r²SCAN run on Re3Zr/HfO2 gate stack (remark: a learned potential made the glass; this method failed a lab check: effective work function on HfO₂) finished: eWF = 3.723 eV
r²SCAN with hybrid band edges run on Al0.7Pr0.3O1.5–4H-SiC interface (remark: a learned potential made the glass; this method failed a lab check: barrier for electrons; 4f levels left out) finished: conduction band offset (Al0.7Pr0.3O1.5 minus 4H-SiC) = 0.919 eV